DFT results

Crystal	Symmetry	Method	Bulk modulus B_0 [GPa]
hexagonal MoTeSe	#186	r2SCAN+rVV10	46
Cd2Ge2AsP3	C2	r2SCAN+rVV10	73
L10 NiPt	P4/mmm	r2SCAN+rVV10	245
rhombohedral Sr3Sc4O9	#146	DFT-r2SCAN	133